First-principles data

a parallel bilayer of BN with its upper layer shifted 5/12 of the cell's long diagonal from Ab Ab stacking, at -4% biaxial strain, sites lettered from the bottom, anions in capitals, Ab Bc is at 1/3; r²SCAN+rVV10 (remark: not checked against measurements); energy relative to Ab Bc stacking: 2.10 meV per unit cell; interlayer spacing between the facing atomic planes: 3.299 Å; electrostatic potential step (vacuum above minus below): 65.2 mV